First-principles data

When Mg$_3$Pd$_{13}$Si$_2$ (P4/mmm) is calculated with r2SCAN, the mean atomic volume is 15.3 Å³ per atom.